First-principles data

TiNb3Li4 in Im-3m, cubic (-3% isotropic strain within the (111) plane) was studied in r²SCAN (remark: without LO-TO splitting), where its top optical phonon equals 505 cm-1.
TaNb3CN3 in Pmm2, orthorhombic was studied in PBE, where its density of states within about 0.2 eV of the Fermi level equals 0.371 states/eV per atom.
Within HSE06@PBE, WMoO6 in Pm, monoclinic (under +2.25% shear between [100] and [010]) is found to have a theoretical smallest direct gap of 3.892 eV.
Within HSE06, CoH in Fm-3m, cubic is found to have a net moment of 0.8 μB/atom.